According to SCAN, ScAlIn2O6 [No. 8] has an electron band mass of 0.32 m0.

At the PBE level, a Ga2CO(11-20) slab [No. 156] (t_film = 5.0 Å) shows a ⟨d_NN⟩ of 1.937 Å, a z_max − z_min of the slab's atomic positions of 3.666 Å and a minimum nearest-neighbour distance of 1.909 Å.

According to MACE-MPA-0 (machine-learned potential), the (10-10) surface of InAlO3 [P63/mmc] (8.5 Å film) has a surface energy of 0.88 J m⁻².

According to PBEsol, the (10-10) surface of Ge3Si [P63mc] (13.7 Å film, hydrogen-capped) has a slab thickness between the outermost non-H nuclei of 12.58 Å and a smallest separation between two non-hydrogen atoms of 2.398 Å.

At the RPBE level, a neutral vacancy on the molybdenum sublattice in a sheet of molybdenum(IV) sulfide (36-atom supercell at -2.4% equibiaxial in-plane strain, sulfur-rich environment) (remark: doubtful: it includes the strain energy of another functional's geometry) shows a formation energy of 4.43 eV.

Experimentally, bulk CsI (Pm-3m) has a band gap of 6.4 eV. According to revPBE+D3, a B2 caesium iodide(110) slab (t_film = 6.6 Å) has a calculated VBM–CBM gap of 3.48 eV.

At the LDA level, 1T-NbSe2 [P-3m1] shows an electronic DOS in a window of about ±0.4 eV centered on the Fermi energy of 0.543 states/eV per atom.

According to PBEsol, a neutral Se vacancy in stannite Cu2HgSnSe4 [I-42m] (32-atom cell, from the pure elements) (remark: doubtful) has a formation energy of 1.68 eV.

According to PBE+D3(BJ), HfZrS4 [No. 12] has an atomic volume of 21.7 Å^3/atom.

At the r2SCAN level, a RbTiPBr2(11-20) slab [No. 187] (t_film = 6.3 Å) (remark: doubtful: it includes the strain energy of another functional's geometry) shows a surface energy of 0.11 J m⁻².

According to PBEsol, a PtNi6(100) slab [No. 12] (t_film = 15.0 Å) has a magnetic moment per atom of 0.60 μ_B/atom.

According to LDA, a (001) film of NiAl (about 10 Å thick (on the ordered crystal's own axes), with Ge for the outermost Al) has an electronic DOS in a window of about ±0.2 eV centered on the Fermi energy of 0.770 states/eV per atom.

At the PBEsol level, a (010)-oriented slab of gold monoselenide (approximately 8 Å thick) shows an a of 6.450 Å, a length of lattice vector b of 7.823 Å, a ⟨d_NN⟩ of 2.488 Å and a geometric thickness (center to center of the outermost atoms) of 5.410 Å.

At the PBE level, a GaAlAsSb(11-20) slab [No. 156] (t_film = 10.6 Å) shows a surface energy of 0.41 J m⁻².

At the LDA level, the (100) surface of orthorhombic NiGe [Pnma] (10.5 Å film) shows a ⟨d_NN⟩ of 2.315 Å, a z_max − z_min of the slab's atomic positions of 9.705 Å and a minimum nearest-neighbour distance of 2.279 Å.

According to revPBE, a neutral vacancy on the germanium sublattice in zinc-blende SiGe [No. 216] (54 atoms/cell) has a calculated HOMO-LUMO energy gap ΔE_HL of 0.000 eV.